First-principles data

At the vdW-DF-cx level, Ni₃Au₂CuSn₂ (space group Pm) shows a density of states within about 0.2 eV of the Fermi level of 0.553 states/eV per atom.
According to r²SCAN, Ta₇V (space group Pmmm) (+1.6% biaxial strain in the (100) plane) has a density of states within about 0.2 eV of the Fermi level of 1.319 states/eV per atom, an energy relative to the unstrained cell of 6.657 meV/atom and a mean in-plane stress, positive in tension of 3.747 GPa.
At the GGA-PBEsol level, Mg₄Rh₂PtAu (space group R3̄m) (+1% biaxial strain in the (0001) plane) shows a density of states within about 0.2 eV of the Fermi level of 0.188 states/eV per atom, an energy relative to the unstrained cell of 2.472 meV/atom and a mean in-plane stress, positive in tension of 2.631 GPa.
At the r2SCAN+rVV10 level, SnTe3 (space group P4/nmm) (started as P21/m) shows a density of states within about 0.2 eV of the Fermi level of 0.425 states/eV per atom and an energy relative to the P4/nmm structure of 0.00 meV/atom.